First-principles data

According to r2SCAN meta-GGA, LiBO2 (Pna21) (temperature: 80) has a c-axis κ_lat at 80 K from first-principles Boltzmann transport (r²SCAN) of 754.29 W m-1 K-1.